DFT results

With DFT-LDA, we obtain for MgIr2B2 (space group P4/nmm) an absorption length at 30.4 nm (TDDFT) of 16.3 nm, an absorption length at 58.4 nm (TDDFT) of 6.9 nm, a R(30.4 nm) from TDDFT of 1.32 % and a R(58.4 nm) from TDDFT of 22.5 %. Calculations on Heusler AlAu2Sc with r2SCAN meta-GGA yield an ωln of 4.6 meV, a London magnetic penetration depth of the defect-free crystal from r2SCAN of 49 nm, an intrinsic coherence length ξ0 from r²SCAN of 72 nm, a r2SCAN superconducting gap anisotropy on the Fermi surface of 44 % and an electron–phonon coupling constant times mean square phonon energy in r2SCAN of 124 meV². With PBEsol, quasi-harmonic to first order, we obtain for NbTaBaO6 (space group Pmc21) an average linear thermal expansion coefficient at 300 K (PBEsol) of 7.5 10⁻⁶/K, an average linear thermal expansion coefficient from 300 to 1000 K calculated with PBEsol of 8.5 10⁻⁶/K, a mode-averaged Grüneisen parameter at 300 K calculated with the PBEsol functional of 1.09 and a PBEsol thermal pressure coefficient at 300 K of 2.58 MPa/K. Calculations on CdP2 (space group Pna21) with r2SCAN meta-GGA yield an electronic dielectric constant of 8.77. In the lab, CdP2 (tetragonal) shows an electronic permittivity of 7.7 (single crystal, along c, 300 K, infrared reflectivity oscillator fit).